First-principles data

[r2SCAN meta-GGA] La₂AgSn in Fm-3m: bare intraband plasma frequency ħω_p = 2.40 eV, position of the lowest plasmon resonance = 11.42 eV, αs (opaque sample) = 46 %, visible light transmission (VLT) through a 10 nm film = 24 %, mean imaginary dielectric constant ε₂ due to interband transitions at wavelengths of 800 to 2500 nm = 28